## TiNiSi₄ (F222, orthorhombic)
SevenNet-l3i5 (machine-learned potential) results
remark: doubtful: it relaxed to a cell whose proportions differ from the given one's by over 8%
energy of formation: -0.3 eV/atom